DFT results

1. zinc-blende GaAs (F-43m), F<sub>As</sub> center, neutral, F relaxed off the site, like an interstitial beside a vacancy, 1e20 defects/cm³: r2SCAN + T-matrix and Boltzmann transport (remark: this method missed its lab check) lattice thermal conductivity at 300 K with defect scattering from the mass difference only 37.0 W/m-K, lattice thermal conductivity κ<sub>L</sub> at 300 K including only the force-constant perturbation of the defect 18.1 W/m-K